{"compound": "MgZn2CdS3Se", "space_group": "No. 8", "method": "GGA-PBEsol", "hole mass (harmonic mean over directions) [m_e]": 0.370, "shear modulus (Hill average) [GPa]": 23.20, "Young's modulus (Hill average) [GPa]": 62.16, "highest zone-centre vibration of the computed cell [cm⁻¹]": 333.0, "energy of mixing from MgCd3S3Se and MgZn3S3Se in the Cm structure [meV/atom]": 9.516, "Poisson's ratio (Hill average)": 0.340}
{"compound": "B2 VRu", "system": "(110) plane strained biaxially by +1%", "method": "GW (G₀W₀@PBE)", "density of states within about 0.2 eV of the Fermi level [states/eV per atom]": 1.702, "mean Fermi velocity [10⁵ m/s]": 2.628}
{"compound": "CoCu2In2", "space_group": "No. 156", "system": "pressurized to 4 GPa", "method": "MVS", "density of states within about 0.2 eV of the Fermi level [states/eV per atom]": 0.681}
{"compound": "Cu2InBS4", "space_group": "No. 82", "method": "GGA-PBEsol", "bulk modulus [GPa]": 96}
{"compound": "Cu4Cd2SiGeS8", "space_group": "No. 6", "method": "WC", "hole mass (harmonic mean over directions) [m_e]": 0.457}
{"compound": "Hf2Pt2TlSb", "space_group": "No. 122", "method": "GGA-PBEsol", "remark": "without LO-TO splitting", "highest zone-center phonon frequency [cm⁻¹]": 192}
{"compound": "Ta3Nb5", "space_group": "P4/mmm", "method": "mBEEF", "density of states within about 0.2 eV of the Fermi level [states/eV per atom]": 1.466}
{"compound": "La6AlInC2", "space_group": "No. 225", "method": "HSE", "transverse speed of sound in a polycrystal [km/s]": 2.731, "elastic Debye temperature [K]": 293.0}
{"compound": "LaAgMg3In2", "space_group": "No. 115", "method": "HSEsol", "volume [Å³ per atom]": 24}
{"compound": "La2PdAl6", "space_group": "P-3m1", "method": "r²SCAN", "resistivity at 300 K [μΩ cm]": 73}
{"compound": "ordered SrTe0.25S0.75", "space_group": "No. 221", "method": "vdW-DF3-opt1", "hole mass (harmonic mean over directions) [m_e]": 0.418, "shear modulus (Hill average) [GPa]": 30.99, "Young's modulus (Hill average) [GPa]": 76.53, "highest zone-centre vibration of the computed cell [cm⁻¹]": 196.6, "energy of mixing from SrS and SrTe in the Fm-3m structure [meV/atom]": 82.91, "Poisson's ratio (Hill average)": 0.235}
{"compound": "ordered Hf0.5Zr0.5Mn2", "space_group": "No. 216", "system": "uniaxially strained by +1% along [110]", "method": "HSE", "calculated band gap [eV]": 0.0}